{"compound": "Sr4Zn", "space_group": "I4/mmm", "system": "+1.2% biaxial strain in the (100) plane", "method": "BEEF-vdW", "density of states within about 0.2 eV of the Fermi level [states/eV per atom]": 1.091, "energy relative to the unstrained cell [meV/atom]": 1.330, "mean in-plane stress, positive in tension [GPa]": 0.441}
{"compound": "Bi2 O7 Si2", "space_group": "C2/m, #12", "system": "-0.5% biaxial strain in the (001) plane", "method": "DFT (PBEsol)", "electron effective mass [m_e]": 0.70}